DFT results

| Formula | System | Theory | Remark | log10 of the forward rate coefficient in s⁻¹ at 200 °C | log10 of the forward rate coefficient in s⁻¹ at 300 °C | log10 of the forward rate coefficient in s⁻¹ at 400 °C |
|---|---|---|---|---|---|---|
| O2* → 2 O* on MeCp-precovered Ir(211) (1.6 MeCp nm⁻²) | 1.82 nm² of surface per periodic cell | harmonic transition-state theory on optB88-vdW//rev-vdW-DF2 | the same calculation in rev-vdW-DF2 missed its lab check on clean surfaces' barriers; an adsorbed state may be short-lived; no saddle was found on the path | 12.9 | 13.0 | 13.0 |